formula & symmetry & method & formation energy per atom [eV/atom] \\
\hline
LaBaLi₂Ge₃ & #63 & GGA-PBE & -0.59 \\